Computed values

Task: estimate the hybrid DFT (HSE06) result for Zn₃TlInSe₆ (R3, rhombohedral) (remark: doubtful: it includes the strain energy of another functional's geometry).
Answer: alloy formation enthalpy from the R3 parent compounds Zn₃In₂Se₆ and Zn₃Tl₂Se₆ -1.192 meV/atom